formula & space group & theory & remark & result & measured \\
\hline
Ac2Pt3GaSi4 & P-4m2 & DFT-r2SCAN & - & states at the Fermi level per eV per atom of its element (Ac 6d) 0.41; states at the Fermi level per eV per atom of its element (Ac 5f) 0.10; states at the Fermi level per eV per atom of its element (Pt 5d) 0.17; states at the Fermi level per eV per atom of its element (Ga 4s) 0.059; states at the Fermi level per eV per atom of its element (Ga 4p) 0.13; states at the Fermi level per eV per atom of its element (Si 3p) 0.27 & - \\
Nd$_3$Zn$_{11}$ & No. 71 & DFT-r2SCAN & - & absorption of a small sphere in water (400 to 700 nm) 14 μm²/μm³; absorption of a small sphere in water (700 to 1350 nm) 4.5 μm²/μm³ & - \\
Ti8CuBi2 & C2/m & DFT-r2SCAN & - & resistivity times mean free path along worst axis 49.7 ×10⁻¹⁶ Ω m² & - \\
CuFe$_2$O$_4$ & No. 91 & r2SCAN+U & - & magnetisation 0.16 T & CuFe2O4 (tetragonal spinel, I41/amd): saturation magnetisation = 0.17 T \\
Cs$_3$Sn$_2$I$_9$ & No. 164 & r2SCAN+rVV10 & - & band centre from the Fermi level (filled shells, I 5p) -2.28 eV & - \\
CrTa$_2$S$_6$ & No. 12 & r2SCAN+rVV10 & - & electrons per atom (filled shells, Cr 3d) 4.8; band centre from the valence band top (filled shells, Cr 3d) -1.93 eV; electrons per atom (filled shells, Ta 5d) 3.6; electrons per atom (filled shells, S 3p) 4.5; band centre from the valence band top (filled shells, S 3p) -3.18 eV & - \\
Ba$_2$MgIn & No. 63 & DFT-r2SCAN & - & mean Bader charge (Ba) 0.99 e; mean Bader charge (Mg) 0.46 e; mean Bader charge (In) -2.44 e & - \\
Ti$_4$IrAl & No. 12 & DFT-r2SCAN & - & interband ε2 (0.5 eV) 34; interband ε2 (0.75 eV) 37; interband ε2 (1 eV) 39; interband ε2 (1.25 eV) 40; interband ε2 (1.5 eV) 37; interband ε2 (2 eV) 29 & - \\
Y2Ag2US6 & C2/m & DFT-r2SCAN & - & theoretical least direct gap 0.82 eV; theoretical band gap with spin-orbit coupling 0.72 eV & - \\
SrFe$_2$As$_2$ & No. 139 & DFT-HSE06 & - & theoretical least direct gap 0.68 eV & - \\
LiCaRhH$_6$ & No. 216 & r2SCAN shifted to the HSE06 gap & - & refractive index at long wavelengths 2.01; electronic permittivity 4.05; refractive index at 589 nm 2.07; Abbe number 27; onset of direct absorption at 1 per μm 5.16 eV; theoretical onset above band gap 1.09 eV & - \\
LaRh$_2$SnSb & No. 129 & DFT-r2SCAN & - & resistivity times mean free path along worst axis 48.8 ×10⁻¹⁶ Ω m² & - \\
SrZnO$_2$ & No. 62 & DFT-r2SCAN & - & hydrostatic bulk modulus 103 GPa & - \\
Sr2Pt3InAl4 & P-4m2 & DFT-r2SCAN & - & absorption of a small sphere in water (400 to 700 nm) 28 μm²/μm³; absorption of a small sphere in water (700 to 1350 nm) 5.1 μm²/μm³ & - \\
K$_2$NaPuCl$_6$ & No. 14 & r2SCAN+rVV10 & - & volume 28.2 Å³ per atom & - \\
CoPd$_5$ & No. 155 & DFT-r2SCAN & - & net moment 0.63 μB per atom & - \\
Ca$_3$AlSb$_3$ & No. 62 & r2SCAN+rVV10 & - & hole mass (along c) 0.36 m_e; hole mass (along b) 0.40 m_e; hole mass (along a) 0.66 m_e & - \\
SrZr$_2$F$_{11}$ & No. 72 & DFT-r2SCAN & - & mean Bader charge (Sr) 1.77 e; mean Bader charge (Zr) 2.91 e; mean Bader charge (F) -0.69 e & - \\
Pd$_3$BiSb & No. 12 & DFT-r2SCAN & - & resistivity times mean free path along worst axis 18.6 ×10⁻¹⁶ Ω m² & - \\
La2MnAu3Ge4 & P-4m2 & DFT-HSE06 & - & theoretical band gap 0.00 eV & - \\
EuEr$_2$S$_4$ & No. 62 & DFT-r2SCAN & 4f levels left out & theoretical band gap 0.18 eV & - \\
Hf4NbGa3 & I4/mcm & DFT-r2SCAN & - & net moment 0.18 μB per atom & - \\
Ti$_3$Au$_2$Zn$_4$ & No. 12 & DFT-r2SCAN & - & states at the Fermi level per eV per atom of its element (Ti 3d) 1.15; states at the Fermi level per eV per atom of its element (Au 5d) 0.082; states at the Fermi level per eV per atom of its element (Zn 3d) 0.015 & - \\
Gd$_3$Mg$_3$CuAl$_2$ & No. 189 & DFT-r2SCAN & - & field gradient Vzz (Gd) -10.2 ×10²¹ V/m²; field gradient's asymmetry (Gd) 0.84; quadrupole coupling size (Gd) 312 MHz; highest NQR line (Gd) 173 MHz; field gradient Vzz (Mg) -0.11 ×10²¹ V/m²; field gradient's asymmetry (Mg) 0.88 & - \\
LuRu$_4$B$_4$ & No. 142 & DFT-r2SCAN & - & field gradient Vzz (Lu) -9.81 ×10²¹ V/m²; field gradient's asymmetry (Lu) 0.01; quadrupole coupling size (Lu) 828 MHz; highest NQR line (Lu) 177 MHz; field gradient Vzz (Ru) -5.67 ×10²¹ V/m²; field gradient's asymmetry (Ru) 0.88 & - \\
ordered Hf$_2$BiSb$_{0.5}$P$_{0.5}$ & No. 164 & DFT-r2SCAN & - & reflectance (450 nm) 48 %; reflectance (550 nm) 46 %; reflectance (633 nm) 47 %; reflectance (650 nm) 48 % & - \\
LiSc$_2$Cl$_6$ & No. 146 & DFT-r2SCAN & - & other spins edge below the valence band top 3.73 eV; other spins edge above the conduction band bottom 0.07 eV & - \\
Sr3Al4Sn2 & P-62m & DFT-r2SCAN & - & colour CIELAB (L*) 83; colour CIELAB (a*) 1; colour CIELAB (b*) 4; colour CIELAB (C*) 4 & - \\
Fe$_4$Ni$_3$ & No. 2 & DFT-r2SCAN & - & net moment 1.91 μB per atom & - \\
Ca2YAgS4 & P2/m & DFT-r2SCAN & - & electron density of states mass 1.0 m_e; effective density of conduction states at 300 K 2.7e+19 per cm³; distance to the next conduction band 1.77 eV; hole mass 0.90 m_e; hole density of states mass 1.4 m_e; effective density of valence states at 300 K 4.1e+19 per cm³ & - \\
Li3Mn4PaO12 & Im-3 & r2SCAN+U & - & magnetisation 0.74 T & - \\
SrZnSi & P63/mmc & DFT-r2SCAN & - & bulk modulus 55 GPa & - \\